According to MACE-MPA-0 (machine-learned potential), tetragonal Ni2Al5 in I4/mmm (+2.4% uniaxial strain along [110]) has an E(ε) − E(0) of 3.845 meV per atom and a uniaxial stress σ (positive in tension) of 3.683 GPa.

According to DFT-r2SCAN, 2H-AlN has a relative energy E_rel (reference: P63/mmc structure) of -120.0 meV per atom.